cubic GdRh6InB2 (Fm-3m)
functional: DFT (r2SCAN)
density ρ: 10.57 g/cm³
E_coh per atom: 5.74 eV per atom
Fermi-level density of states: 0.60 per eV per atom

orthorhombic LiScSnO4 (Imma)
functional: DFT (r2SCAN)
density ρ: 4.54 g/cm³
energy above the convex hull of competing phases: 58 meV/atom
E_coh per atom: 5.49 eV per atom

LaAuAs2 (P4/nmm)
functional: DFT (r2SCAN)
density ρ: 8.94 g/cm³
energy above the convex hull of competing phases: 32 meV/atom
E_coh per atom: 4.18 eV per atom
Fermi-level density of states: 0.23 per eV per atom

MnTa2O6 (R3)
functional: DFT-PBE
density ρ: 7.42 g/cm³
energy above the convex hull of competing phases: 35 meV/atom
E_coh per atom: 6.82 eV per atom
measured: MnTa2O6 (tantalite, Pbcn): density = 8.1 g/cm³

hexagonal UFeGa (P-62m)
functional: DFT (r2SCAN)
density ρ: 11.74 g/cm³
energy above the convex hull of competing phases: 134 meV/atom
E_coh per atom: 4.45 eV per atom
Fermi-level density of states: 1.17 per eV per atom

tetragonal Li4Pd2SnSi (P-4m2)
functional: DFT (r2SCAN)
density ρ: 5.60 g/cm³
energy above the convex hull of competing phases: 3 meV/atom
E_coh per atom: 3.36 eV per atom
Fermi-level density of states: 0.33 per eV per atom

RbPbCl3 (Pnma)
functional: r²SCAN+rVV10
density ρ: 4.09 g/cm³
energy above the convex hull of competing phases: 23 meV/atom
E_coh per atom: 3.37 eV per atom

RbMn2Zn2As3 (P4mm)
functional: r²SCAN+rVV10
density ρ: 5.19 g/cm³
energy above the convex hull of competing phases: -8 meV/atom
E_coh per atom: 3.01 eV per atom

Cs2Au2SnS4 (Fddd)
functional: DFT (r2SCAN)
density ρ: 5.36 g/cm³
energy above the convex hull of competing phases: -31 meV/atom
E_coh per atom: 3.43 eV per atom

tetragonal Sc2CoAl4Ge2 (I4/mmm)
functional: DFT (r2SCAN)
density ρ: 4.42 g/cm³
energy above the convex hull of competing phases: -45 meV/atom
E_coh per atom: 4.50 eV per atom
Fermi-level density of states: 0.22 per eV per atom

Th2IrCl2 (P-3m1)
functional: r²SCAN+rVV10
density ρ: 8.59 g/cm³
E_coh per atom: 6.34 eV per atom
Fermi-level density of states: 0.576 per eV per atom

trigonal NbIn8S (P-3m1)
functional: DFT (r2SCAN)
density ρ: 6.99 g/cm³
E_coh per atom: 3.04 eV per atom
Fermi-level density of states: 0.47 per eV per atom

monoclinic Cu2Co3O8 (C2/m)
functional: DFT (r2SCAN)
density ρ: 5.87 g/cm³
energy above the convex hull of competing phases: 27 meV/atom
E_coh per atom: 4.43 eV per atom
Fermi-level density of states: 0.29 per eV per atom

orthorhombic LaGdMoO6 (C222)
functional: DFT (r2SCAN)
density ρ: 6.34 g/cm³
energy above the convex hull of competing phases: 9 meV/atom
E_coh per atom: 6.55 eV per atom

monoclinic CrF2 (P21/c)
functional: r²SCAN+rVV10
density ρ: 3.90 g/cm³
energy above the convex hull of competing phases: 73 meV/atom
E_coh per atom: 4.55 eV per atom
measured: density = 3.79 g/cm³ (298 K), cohesive energy = 4.75 eV per atom (heats of formation)

rhombohedral GdCo(NH2)6 (R-3)
functional: r²SCAN+rVV10
density ρ: 3.47 g/cm³
energy above the convex hull of competing phases: 51 meV/atom
E_coh per atom: 3.73 eV per atom

orthorhombic ZrPdSb (Pnma)
functional: DFT-PBE
density ρ: 8.85 g/cm³
energy above the convex hull of competing phases: -12 meV/atom
E_coh per atom: 4.94 eV per atom
Fermi-level density of states: 0.47 per eV per atom

monoclinic Sr(SeCN)2 (C2/c)
functional: r²SCAN+rVV10
density ρ: 3.50 g/cm³
energy above the convex hull of competing phases: 264 meV/atom
E_coh per atom: 5.05 eV per atom

orthorhombic LiAg2VO4 (Pmn21)
functional: r²SCAN+rVV10
density ρ: 5.43 g/cm³
energy above the convex hull of competing phases: 26 meV/atom
E_coh per atom: 4.72 eV per atom

trigonal BaNiTeO6 (P312)
functional: r²SCAN+U
density ρ: 5.40 g/cm³
energy above the convex hull of competing phases: 5 meV/atom

hexagonal BaZnTl (P63/mmc)
functional: DFT (r2SCAN)
density ρ: 7.21 g/cm³
energy above the convex hull of competing phases: 62 meV/atom
E_coh per atom: 2.22 eV per atom
Fermi-level density of states: 0.21 per eV per atom

tetragonal TlLaSe4 (P4/nbm)
functional: r²SCAN+rVV10
density ρ: 6.44 g/cm³
E_coh per atom: 4.02 eV per atom

SrEuH4 (P21/m)
functional: r²SCAN+rVV10
density ρ: 4.86 g/cm³
energy above the convex hull of competing phases: 6 meV/atom
E_coh per atom: 2.97 eV per atom

LaAgSb2 (P4/nmm)
functional: r²SCAN+rVV10
density ρ: 7.70 g/cm³
energy above the convex hull of competing phases: -63 meV/atom
E_coh per atom: 4.11 eV per atom
Fermi-level density of states: 0.17 per eV per atom

orthorhombic TlCu2Br3 (Cmc21)
functional: r²SCAN+rVV10
density ρ: 5.96 g/cm³
E_coh per atom: 3.00 eV per atom

KBO2 (R-3c)
functional: r²SCAN+rVV10
density ρ: 2.47 g/cm³
energy above the convex hull of competing phases: -44 meV/atom
E_coh per atom: 5.73 eV per atom
measured: density = 2.3 g/cm³ (298 K)

orthorhombic LaFe2Ni3 (Cmmm)
functional: DFT (r2SCAN)
density ρ: 7.91 g/cm³
E_coh per atom: 4.66 eV per atom
Fermi-level density of states: 0.666 per eV per atom

Sc2TiBe3 (P63/mmc)
functional: DFT (r2SCAN)
density ρ: 3.08 g/cm³
energy above the convex hull of competing phases: 189 meV/atom
E_coh per atom: 4.00 eV per atom
Fermi-level density of states: 0.86 per eV per atom

triclinic MgS2O7 (P-1)
functional: DFT-PBE
density ρ: 2.35 g/cm³
energy above the convex hull of competing phases: 8 meV/atom
E_coh per atom: 4.58 eV per atom

Cd2B2O5 (Pnn2)
functional: DFT (r2SCAN)
density ρ: 5.16 g/cm³
E_coh per atom: 5.23 eV per atom

orthorhombic MgFe2O4 (Cmcm)
functional: r²SCAN+U
density ρ: 4.86 g/cm³
energy above the convex hull of competing phases: 97 meV/atom
measured: MgFe2O4 (cubic, Fd-3m): density = 4.52 g/cm³

hexagonal Mn3Cu3AsP2 (P-62m)
functional: DFT (r2SCAN)
density ρ: 6.43 g/cm³
energy above the convex hull of competing phases: 52 meV/atom
E_coh per atom: 3.74 eV per atom
Fermi-level density of states: 0.12 per eV per atom